Calculated properties

With r²SCAN+rVV10, we obtain for an M-phase (P21/c) Hf₀.₅Zr₀.₅O₂ (001) film with 4 layers of metal ions and vacuum on both sides (Hf and Zr in alternate planes, with 2 × (O replaced by 2 F) on each face per 27 Å² cell) (remark: not checked against measurements; the k-mesh can miss a band edge) an ionization potential (IP) at the face with the higher vacuum level of 9.65 eV, a surface ionization potential on the side where the vacuum level lies lower of 9.60 eV, an electron affinity of the surface with the higher vacuum level of 5.12 eV, an electron affinity relative to the lower of the film's two vacuum levels of 5.07 eV and a calculated energy gap (counting any surface states) of 4.5 eV.